Crystal & Space group & Theory & Result \\
\hline
GdYCu2O2Se2 & P4mm & r²SCAN shifted to the HSE06 gap & refractive index at 589 nm (across c) 2.85; refractive index at 589 nm (along c) 2.71 \\
Ge1 La2 N5 Ta1 & Cmc2$_1$ & r²SCAN with spin–orbit coupling & valence spin splitting 12 meV; conduction spin splitting 0.00 meV; conduction spin splitting coefficient α 0.10 eV Å \\
At2 Fr1 Rb1 & R$\bar{3}$m & r²SCAN with spin–orbit coupling & valence spin splitting 0.00 meV; valence spin splitting coefficient α 0.00 eV Å; conduction spin splitting 0.00 meV; conduction spin splitting coefficient α 0.00 eV Å \\
V2FeB2 & Immm & r2SCAN & plasma frequency 3.96 eV; rms Fermi velocity 3.64 ×10⁵ m/s; resistivity times mean free path 11.9 ×10⁻¹⁶ Ω m²; lowest plasma frequency 3.79 eV; highest plasma frequency 4.17 eV; resistivity times mean free path along best axis 10.8 ×10⁻¹⁶ Ω m² \\
As2 Rh4 Sr1 & P4$_2$/mnm & r2SCAN & width of hyperbolic range 0.00 eV; mean interband ε2 from 800 to 2500 nm 36 \\
Ge2 Mn1 S14 Y6 & P3 & r2SCAN & largest spin moment within a sphere 4.24 μB \\
Ag1 Cu7 & Fmmm & r2SCAN & elastic constant (C44) 77.1 GPa; elastic constant (C55) 22.7 GPa; elastic constant (C66) 74.2 GPa \\
C$_{10}$H$_6$B$_2$N$_4$F$_4$ & C2/m & r²SCAN with spin–orbit coupling & valence spin splitting 0.00 meV; valence spin splitting coefficient α 0.00 eV Å; conduction spin splitting 0.00 meV; conduction spin splitting coefficient α 0.00 eV Å \\
Pt(NH3)2(OH)2Cl2 & P21/m & r²SCAN+rVV10 & electron density of states mass 3.5 m_e; effective density of conduction states at 300 K 1.6e+20 per cm³; distance to the next conduction band 0.01 eV; hole mass 3.4 m_e; hole density of states mass 4.1 m_e; effective density of valence states at 300 K 2.1e+20 per cm³ \\
Ga7 Rh1 Sr2 & P$\bar{4}$m2 & r2SCAN & resistivity times mean free path along worst axis 23.5 ×10⁻¹⁶ Ω m² \\
Au3 Cu1 Si4 Y2 & P$\bar{4}$m2 & r2SCAN & mean Bader charge (Y) 1.78 e; mean Bader charge (Cu) -0.15 e; mean Bader charge (Au) -1.46 e; mean Bader charge (Si) 0.24 e \\
F8 K1 Os1 & P4/nmm & r2SCAN & largest spin moment within a sphere 0.47 μB \\
Cu1 Pt3 Sc4 & Pm & r2SCAN & interband ε2 (0.5 eV) 67; interband ε2 (0.75 eV) 56; interband ε2 (1 eV) 38; interband ε2 (1.25 eV) 23; interband ε2 (1.5 eV) 15; interband ε2 (2 eV) 15 \\
Ba2 O6 Sr1 Ta1 & C2/m & r2SCAN & nearest neighbours (Ta–O) 1.99 Å; nearest neighbours (Sr–O) 2.44 Å; nearest neighbours (Ba–O) 2.68 Å \\
MnAlF5 & Immm & r²SCAN+U & field gradient Vzz (Mn) -6.14 ×10²¹ V/m²; field gradient's asymmetry (Mn) 0.93; quadrupole coupling size (Mn) 49.0 MHz; highest NQR line (Mn) 13.1 MHz; field gradient Vzz (Al) -1.09 ×10²¹ V/m²; field gradient's asymmetry (Al) 0.59 \\
Au5 Ba2 Ge1 & Imm2 & r2SCAN & plasma frequency 2.81 eV; rms Fermi velocity 4.96 ×10⁵ m/s; resistivity times mean free path 33.5 ×10⁻¹⁶ Ω m²; lowest plasma frequency 1.83 eV; highest plasma frequency 3.58 eV; resistivity times mean free path along best axis 23.3 ×10⁻¹⁶ Ω m² \\
In1 Sb1 Te2 & P2$_1$/m & r²SCAN+rVV10 & electrons per atom (filled shells, In 5s) 1.6; band centre from the Fermi level (filled shells, In 5s) -4.09 eV; electrons per atom (filled shells, In 5p) 1.5; electrons per atom (filled shells, Sb 5s) 1.9; band centre from the Fermi level (filled shells, Sb 5s) -9.05 eV; electrons per atom (filled shells, Sb 5p) 2.9 \\
Mn2 O12 S3 & R$\bar{3}$ & r²SCAN+U & mean electron effective mass 22.00 m_e \\
Cs2 Cu1 F12 Fe3 & P$\bar{1}$ & r²SCAN+U & volume 16 Å³/atom \\
Co2 O24 P6 V3 W1 & P1 & r²SCAN+U & electrons per atom (filled shells, P 3p) 1.0; band centre from the valence band top (filled shells, P 3p) -7.02 eV; electrons per atom (filled shells, O 2p) 5.0; band centre from the valence band top (filled shells, O 2p) -4.87 eV \\
Y3CuGa3Si2 & P-62m & r2SCAN & reflectance (450 nm) 57 %; reflectance (550 nm) 51 %; reflectance (633 nm) 55 %; reflectance (650 nm) 56 % \\
Co1 Ga7 La2 & P$\bar{4}$m2 & r2SCAN & states at the Fermi level per eV per atom of its element (La 5d) 0.41; states at the Fermi level per eV per atom of its element (La 4f) 0.12; states at the Fermi level per eV per atom of its element (Co 3d) 0.60; states at the Fermi level per eV per atom of its element (Ga 4s) 0.042; states at the Fermi level per eV per atom of its element (Ga 4p) 0.15 \\
Pd3 Pt1 Ti2 & Cmmm & r2SCAN & theoretical band gap 0.0 eV \\
tilasite (CaMg(AsO$_4$)F) & - & r2SCAN & field gradient Vzz (Ca) 4.82 ×10²¹ V/m²; field gradient's asymmetry (Ca) 0.27; quadrupole coupling size (Ca) 4.75 MHz; highest NQR line (Ca) 1.01 MHz; field gradient Vzz (Mg) -1.30 ×10²¹ V/m²; field gradient's asymmetry (Mg) 0.62 \\
Cu1 Fe1 Na2 O4 & P2/m & r²SCAN+U & energy above hull 27 meV/atom; density 4.60 g/cm³ \\
Al9 Ni1 Sr1 & P6$_3$/mmc & r2SCAN & electrons per atom (filled shells, Ni 3d) 8.9; band centre from the Fermi level (filled shells, Ni 3d) -3.07 eV; electrons per atom (filled shells, Al 3p) 2.2; band centre from the Fermi level (filled shells, Al 3p) -3.85 eV \\
Se3 Th1 & P2$_1$/m & r²SCAN+rVV10 & hole mass (at 5° from a) 1.6 m_e; hole mass (along b) 2.4 m_e; hole mass (at 5° from the normal to the ab plane) 8.0 m_e \\
B3 Cu1 Li3 O7 & P$\bar{1}$ & r2SCAN & nearest neighbours (B–O) 1.34 Å; nearest neighbours (Cu–O) 1.91 Å; nearest neighbours (Li–O) 1.94 Å \\
Fe4Te3Se & Imm2 & r²SCAN+rVV10 & theoretical band gap 0.0 eV \\
YRh3In2 & P-3m1 & r2SCAN & resistivity times mean free path along worst axis 52.7 ×10⁻¹⁶ Ω m² \\
Sc6AsS3 & P21/m & r2SCAN & resistivity times mean free path along worst axis 40.8 ×10⁻¹⁶ Ω m² \\
Cu8 In3 Zr1 & P3m1 & r2SCAN & nearest neighbours (Cu–Cu) 2.45 Å; nearest neighbours (Zr–Cu) 2.90 Å; nearest neighbours (Cu–In) 2.91 Å \\